{"formula": "MgTaNi2", "sg": "P4/mmm", "case": "(110) surface, 8.7 Å film", "xc": "HSE", "near-Fermi-level density of states (DOS, window half-width ≈ 0.2 eV) [states/eV per atom]": 0.363}
{"formula": "V8Au intermetallic", "sg": "I4/mmm", "case": "(1 1 0) slab, 6.3 Å thick film", "xc": "vdW-DF3-opt1", "near-Fermi-level density of states (DOS, window half-width ≈ 0.2 eV) [states/eV per atom]": 1.754}
{"formula": "SrAuSn2", "sg": "Cmcm", "xc": "r²SCAN", "remark": "doubtful", "near-Fermi-level density of states (DOS, window half-width ≈ 0.2 eV) [states/eV per atom]": 0.287}
{"formula": "CaGa2Al intermetallic", "sg": "Pnma", "case": "(0 0 1) slab, 16.7 Å thick film", "xc": "HSE", "near-Fermi-level density of states (DOS, window half-width ≈ 0.2 eV) [states/eV per atom]": 0.217}
{"formula": "Pd2Au6Al intermetallic", "sg": "C2/m", "case": "(1 1 0) slab, 5.8 Å thick film", "xc": "GGA-PBEsol", "remark": "doubtful", "near-Fermi-level density of states (DOS, window half-width ≈ 0.2 eV) [states/eV per atom]": 0.325}
{"formula": "In4Sn5 intermetallic", "sg": "C2/m", "case": "(0 1 0) slab, 7.2 Å thick film", "xc": "HSE", "remark": "doubtful", "near-Fermi-level density of states (DOS, window half-width ≈ 0.2 eV) [states/eV per atom]": 0.256}
{"formula": "Ta3Mo intermetallic", "sg": "I4/mmm", "case": "(1 0 0) slab, 4.6 Å thick film", "xc": "LDA", "near-Fermi-level density of states (DOS, window half-width ≈ 0.2 eV) [states/eV per atom]": 1.419}
{"formula": "Ga8Sn intermetallic", "sg": "I4/mmm", "case": "(1 1 0) slab, 6.1 Å thick film", "xc": "r²SCAN", "remark": "doubtful", "near-Fermi-level density of states (DOS, window half-width ≈ 0.2 eV) [states/eV per atom]": 0.374}
{"formula": "Pd2Au2Al intermetallic", "sg": "I4/mmm", "xc": "mBEEF", "near-Fermi-level density of states (DOS, window half-width ≈ 0.2 eV) [states/eV per atom]": 0.285}
{"formula": "Y8ZnAl2 intermetallic", "sg": "C2/m", "case": "(1 0 0) slab, 8.8 Å thick film", "xc": "MS-PBEl", "near-Fermi-level density of states (DOS, window half-width ≈ 0.2 eV) [states/eV per atom]": 0.956}
{"formula": "CaPdZn2Ge", "sg": "Imm2", "case": "(100) surface, 4.1 Å film", "xc": "r²SCAN", "remark": "doubtful", "near-Fermi-level density of states (DOS, window half-width ≈ 0.2 eV) [states/eV per atom]": 0.539}
{"formula": "ruthenium cobalt gallium germanide (RuCoGaGe)", "sg": "F-43m", "case": "(1 1 0) slab, 8.3 Å thick film", "xc": "r²SCAN", "near-Fermi-level density of states (DOS, window half-width ≈ 0.2 eV) [states/eV per atom]": 0.504}
{"formula": "HfPdAgIn intermetallic", "sg": "F-43m", "case": "(1 1 0) slab, 4.7 Å thick film", "xc": "r²SCAN", "near-Fermi-level density of states (DOS, window half-width ≈ 0.2 eV) [states/eV per atom]": 0.632}
{"formula": "NiCu3", "case": "(001) film, about 13 Å thick ({10-10} on the underlying hexagonal axes), with Ag for the outermost Cu", "xc": "GGA-PBEsol", "near-Fermi-level density of states (DOS, window half-width ≈ 0.2 eV) [states/eV per atom]": 0.442}
{"formula": "AgBiSTe", "sg": "P4/nmm", "case": "(1 0 0) slab, 11.7 Å thick film", "xc": "MS1", "near-Fermi-level density of states (DOS, window half-width ≈ 0.2 eV) [states/eV per atom]": 0.063}
{"formula": "VSn intermetallic", "sg": "I4/mmm", "case": "(0 0 1) slab, 14.8 Å thick film", "xc": "GGA-PBEsol", "near-Fermi-level density of states (DOS, window half-width ≈ 0.2 eV) [states/eV per atom]": 0.623}
{"formula": "zirconium nickel silicide (ZrNi2Si2)", "sg": "I4/mmm", "case": "(1 0 0) slab, 7.5 Å thick film", "xc": "vdW-DF-cx", "near-Fermi-level density of states (DOS, window half-width ≈ 0.2 eV) [states/eV per atom]": 0.872}
{"formula": "Ta5Mo intermetallic", "sg": "Cmmm", "xc": "r2SCAN+rVV10+SOC", "near-Fermi-level density of states (DOS, window half-width ≈ 0.2 eV) [states/eV per atom]": 1.051}
{"formula": "CaLa2Ni4Ga2", "sg": "C2/m", "case": "(001) surface, 8.0 Å film", "xc": "r²SCAN", "near-Fermi-level density of states (DOS, window half-width ≈ 0.2 eV) [states/eV per atom]": 0.587}
{"formula": "Sc2ZnGa intermetallic", "sg": "Fm-3m", "case": "(1 1 0) slab, 9.3 Å thick film", "xc": "HISS", "near-Fermi-level density of states (DOS, window half-width ≈ 0.2 eV) [states/eV per atom]": 0.587}
{"formula": "ZrGaSe", "sg": "P4/nmm", "case": "(100) surface, 9.1 Å film", "xc": "HSE", "near-Fermi-level density of states (DOS, window half-width ≈ 0.2 eV) [states/eV per atom]": 0.459}
{"formula": "FeCoNi2", "sg": "P-3m1", "case": "(11-20) surface, 6.2 Å film", "xc": "EV93", "near-Fermi-level density of states (DOS, window half-width ≈ 0.2 eV) [states/eV per atom]": 1.107, "degree of spin polarisation around E_F [%]": -71.74, "maximum site-projected spin moment [Bohr magnetons]": 3.035}
{"formula": "HfFePtAl intermetallic", "sg": "F-43m", "xc": "mBEEF", "near-Fermi-level density of states (DOS, window half-width ≈ 0.2 eV) [states/eV per atom]": 0.308, "Fermi-surface average of v_F [10⁵ m/s]": 4.850, "degree of spin polarisation around E_F [%]": 76.72, "maximum site-projected spin moment [Bohr magnetons]": 1.349}
{"formula": "IrNi intermetallic", "sg": "I41/amd", "case": "(0 0 1) slab, 11.2 Å thick film", "xc": "GGA-PBEsol", "near-Fermi-level density of states (DOS, window half-width ≈ 0.2 eV) [states/eV per atom]": 1.474}
{"formula": "titanium iridium germanide (TiIrGe)", "sg": "Pnma", "case": "(0 0 1) slab, 7.3 Å thick film", "xc": "mBEEF", "near-Fermi-level density of states (DOS, window half-width ≈ 0.2 eV) [states/eV per atom]": 0.682}
{"formula": "La3IrPt intermetallic", "sg": "C2/m", "xc": "r²SCAN", "near-Fermi-level density of states (DOS, window half-width ≈ 0.2 eV) [states/eV per atom]": 0.671}
{"formula": "Pd4Au5 intermetallic", "sg": "Immm", "case": "(0 1 0) slab, 8.5 Å thick film", "xc": "LDA", "near-Fermi-level density of states (DOS, window half-width ≈ 0.2 eV) [states/eV per atom]": 0.874}
{"formula": "Ta2Ru3Al intermetallic", "sg": "P4/mmm", "case": "(1 1 0) slab, 8.8 Å thick film", "xc": "r2SCAN+rVV10", "remark": "doubtful", "near-Fermi-level density of states (DOS, window half-width ≈ 0.2 eV) [states/eV per atom]": 0.449}
{"formula": "ScAg8Zn2 intermetallic", "case": "thin film exposing the (110) face, ~8 Å thick, indexed on the ordered crystal's axes, outermost Ag replaced by Cu", "xc": "rev-vdW-DF2", "near-Fermi-level density of states (DOS, window half-width ≈ 0.2 eV) [states/eV per atom]": 0.449}
{"formula": "Hf5CN4", "sg": "I4/mmm", "case": "(0 0 1) slab, 11.3 Å thick film", "xc": "GGA-PBEsol", "near-Fermi-level density of states (DOS, window half-width ≈ 0.2 eV) [states/eV per atom]": 0.327}
{"formula": "PdNiZnIn", "sg": "F-43m", "case": "(110) surface, 4.3 Å film", "xc": "HSE", "near-Fermi-level density of states (DOS, window half-width ≈ 0.2 eV) [states/eV per atom]": 0.345}
{"formula": "AgCu9 intermetallic", "sg": "C2/m", "xc": "r²SCAN", "near-Fermi-level density of states (DOS, window half-width ≈ 0.2 eV) [states/eV per atom]": 0.287}